(001)-oriented polar orthorhombic Hf0.5Zr0.5O2 (space group Pca2_1) between short-circuited titanium-terminated TiN(111) electrodes, cation-ordered alloy, 8 cation planes thick, rocksalt TiN coherently strained to the film, sharp interfaces, no domain walls, P with respect to cubic fluorite, fluorine excess of 1/2 per outermost cation at the upper interface, P toward that interface / RPBE on r²SCAN+rVV10 geometries (remark: not checked against measurements; the reference film became distorted at an interface; includes any change in the interface's reconstruction) / energy change from the stoichiometric interface (relative to F2 at 0 K, uncorrected): -4.21 eV per F added
zero-bias MIM junction of FE Hf0.5Zr0.5O2(001) (Pca2_1) with W(110) on both sides, 8 cation layers, chemically ordered alloy, body-centered cubic W strained into lattice match with the film, sharp-interface monodomain model, P relative to Fm-3m fluorite, top-interface F excess of 1/2 per terminating cation, polarized from top to bottom / r²SCAN+rVV10 (remark: not checked against measurements; includes any change in the interface's reconstruction) / energy change from the stoichiometric interface (relative to F2 at 0 K, uncorrected): -4.08 eV per F added